| Formula | Space group | Case | Functional | Ionisation energy [eV] |
|---|---|---|---|---|
| rhombohedral NaScSTe(11-20) surface | R3m, rhombohedral | 6.0 Å thin film | PBE | 4.65 |
| Si2CN4 | Aea2 | (100) surface, 5.5 Å film | LDA | 6.71 |